Computed values

crystal & space group & system & theory & remark & result \\
\hline
α-alumina & R$\bar{3}$c, no. 167 & $\mathrm{Zn_{Al}}$-$\mathrm{Mg_{Al}}$ pair, charge -1, spin 1/2, about C1 symmetry, nucleus: O with 3 Al at 1.82 to 1.92 Å and 1 Zn at 1.95 Å, 2.66 Å from the atom with the most spin & PBEsol on HSE06 geometries & HSE06, which gave the structure, may spread the hole too far & isotropic ¹⁷O HFCC -3.85 MHz; anisotropic ¹⁷O hyperfine coupling constant b (A∥ = a + 2b) -6.05 MHz; nuclear quadrupole coupling constant of ¹⁷O 2.28 MHz; local spin population from Voronoi analysis 0.035 electrons \\
HZO & Pc, no. 7 & $\mathrm{O_{i}}$-$\mathrm{Si_{Hf}}$ pair, polar orthorhombic phase, Hf and Zr in alternate (001) planes, charge +1, spin 1/2, about C1 symmetry, nucleus: O with 1 Si at 1.88 Å, 1 Hf at 2.09 Å and 1 Zr at 2.19 Å, 2.43 Å from the atom with the most spin & r2SCAN on HSE06 geometries & this charge is never the stable one; in a test radical the isotropic part was over 25% off the all-electron value & isotropic ¹⁷O HFCC -4.06 MHz; anisotropic ¹⁷O hyperfine coupling constant b (A∥ = a + 2b) -6.78 MHz \\
monoclinic zirconia & - & $\mathrm{V_{O}}$-$\mathrm{Y_{Zr}}$ pair, charge 0, spin 1/2, on the O site with 3 Zr at a mean 2.09 Å, about C1 symmetry, nucleus: O with 3 Zr at 2.11 to 2.30 Å and 1 Y at 2.29 Å, 4.52 Å from the atom with the most spin & r2SCAN on HSE06 geometries & in a test radical the isotropic part was over 25% off the all-electron value & isotropic ¹⁷O HFCC -7.26 MHz; anisotropic ¹⁷O hyperfine coupling constant b (A∥ = a + 2b) -3.37 MHz \\
monoclinic hafnium oxide & - & $\mathrm{Cu_{i}}$-$\mathrm{Zr_{Hf}}$ pair, charge +2, spin 1/2, about C1 symmetry, nucleus: O with 1 Cu at 1.91 Å and 3 Hf at 2.15 to 2.21 Å, 1.91 Å from the atom with the most spin & DD-PBE0 on HSE06 geometries & - & isotropic ¹⁷O HFCC -38.9 MHz; anisotropic ¹⁷O hyperfine coupling constant b (A∥ = a + 2b) -16.7 MHz; nuclear quadrupole coupling constant of ¹⁷O -3.33 MHz; local spin population from Voronoi analysis 0.092 electrons \\
beta-Ga2O3 & C2/m & Fe on Ga's site next to In on Ga's site, charge 0, spin 5/2, on the Ga site with 6 O at a mean 2.00 Å and the Ga site with 6 O at a mean 2.00 Å, about C1 symmetry, nucleus: O with 2 Ga at 1.83 to 1.94 Å and 1 Fe at 1.95 Å, 1.95 Å from the atom with the most spin & DD-PBE0 on HSE06 geometries & - & isotropic ¹⁷O HFCC -13.6 MHz; anisotropic ¹⁷O hyperfine coupling constant b (A∥ = a + 2b) -2.61 MHz; nuclear quadrupole coupling constant of ¹⁷O 4.21 MHz; local spin population from Voronoi analysis 0.137 electrons \\